Calculated properties

* RuIr3O8 in R-3, neutral O vacancy (next to 2 Ir and 1 Ru), 24-atom cell, from the pure elements: PBEsol formation energy 3.85 eV
* RbCsTe₃ in No. 9, point defect Rbᵢ (q = 0), 30-atom cell, from the pure elements: r2SCAN (remark: doubtful: it includes the strain energy of another functional's geometry) formation energy 0.27 eV